DFT results

[DFT (r2SCAN)] UH2O4 [Cmce], Nb substituting for U, 1 in 8: cell spin magnetic moment = 1 μ_B, largest local spin magnetic moment μ_spin = 0.288 μ_B
[r2SCAN+rVV10] Mo2CrPtN [P4/mmm], neutral Pt vacancy, 30-atom cell (remark: doubtful): electronic DOS in a window of about ±0.4 eV centered on the Fermi energy = 0.633 states/eV per atom, spin polarisation in the vicinity of the Fermi level = -2.94 %, cell spin magnetic moment = 9.505 μ_B, largest local spin magnetic moment μ_spin = 2.404 μ_B
[SevenNet-0 (machine-learned potential)] Ni3HfGe2 [No. 194]: modulus of rigidity (Hill average) = 20.78 GPa, E_Hill = 59.73 GPa, single-crystal elastic constant C11 = 205.8 GPa, single-crystal elastic constant C12 = 153.0 GPa, single-crystal elastic constant C13 = 121.8 GPa, single-crystal elastic constant C33 = 219.4 GPa
[r2SCAN+SOC] Au2Sr2Sb (1 0 0) surface [No. 71], t_film = 11.4 Å: electronic DOS in a window of about ±0.2 eV centered on the Fermi energy = 0.306 states/eV per atom
[BEEF-vdW] Co2Ni [I41/amd], (001) surface, 15.5 Å film: WF = 4.83 eV
[DFT (PBEsol)] Al2Ga2InP5 [No. 119], neutral P-site vacancy (V_P) (next to 2 Al and 2 Ga), relative to the pure elements, supercell of 30 atoms: formation energy = 3.69 eV
[DFT (r2SCAN)] MgLa2GeO6 [R-3], Ta substituting for La, 1 in 6 (remark: doubtful): energy of substitution = 4.74 eV
[DFT (PBEsol)] ordered In0.8Al0.2As [No. 82]: heat of formation = -0.24 eV per atom